VTe$_{2}$H in R3m, rhombohedral, 2D sheet, layer number N = 1 by rVV10 -> harmonic average of the effective mass of holes over crystal directions 0.361 m_e
SnCa$_{4}$P in P4/mmm, tetragonal, (101) slab, 12.3 Å thin film by r2SCAN -> avg. NN distance r$_{NN}$ 3.042 Å, film thickness measured between the outermost atomic centers 10.55 Å, minimum distance between any two atoms 2.971 Å
GaMoO$_{4}$ in I4$_{1}$md, tetragonal, (110) slab, 4.6 Å thin film by r2SCAN -> ionization energy 5.05 eV
Cd$_{4}$MgO$_{5}$ in I4/m, tetragonal by MACE-MPA-0 (machine-learned potential) -> modulus of rigidity (Hill average) 48.89 GPa, Young's modulus (Voigt–Reuss–Hill average) 129.7 GPa, elastic stiffness coefficient c$_{11}$ 182.3 GPa, elastic stiffness coefficient c$_{12}$ 93.56 GPa, elastic stiffness coefficient c$_{13}$ 95.57 GPa, elastic stiffness coefficient c$_{33}$ 189.8 GPa
Sn$_{8}$Au$_{2}$NiCo in I4/mmm, tetragonal by r2SCAN -> formation enthalpy -0.02 eV/atom
VZrTe$_{4}$, neutral vacant Zr site in a sheet, 36-atom supercell by r2SCAN -> geometric thickness (center to center of the outermost atoms) 3.631 Å, mean outward displacement of first-shell atoms from the defect site -0.187 Å, greatest distance moved by any host atom 0.430 Å
Cd$_{2}$PbSe$_{3}$ in C2/c, monoclinic, (010) slab, 12.3 Å thin film by PBEsol -> ionization energy 4.75 eV
AgCu3 in R-3m by mBEEF -> average DOS within approximately ±0.4 eV of the Fermi level 0.280 states/eV per atom
Ta$_{2}$HfTe$_{6}$ in C2/m, monoclinic, 2D sheet, layer number N = 1 by r2SCAN -> average DOS within approximately ±0.2 eV of the Fermi level 0.606 states/eV per atom
Nb$_{5}$Ta$_{2}$Ti in I4/mmm, tetragonal by r2SCAN+rVV10+SOC -> average DOS within approximately ±0.4 eV of the Fermi level 1.462 states/eV per atom
zirconium trisulfide (ZrS$_{3}$) in P2$_{1}$/m, monoclinic, substitutional Zn impurity at the Zr site, 1-in-8 replacement by optPBE-vdW -> calculated energy gap between occupied and unoccupied states 0.437 eV
Rh$_{6}$Hf$_{2}$C in Fm$\bar{3}$m, cubic, (111) slab, 18.3 Å thin film by PBEsol -> average DOS within approximately ±0.2 eV of the Fermi level 0.819 states/eV per atom